Calculated properties

orthorhombic Mg<sub>2</sub>TeS<sub>4</sub> (space group Fdd2) / r²SCAN shifted to the HSE06 gap / refractive index n<sub>a</sub> at 589 nm 4.46 / refractive index along the b axis at 589 nm 4.62 / n (E ∥ c, λ = 589 nm) 3.33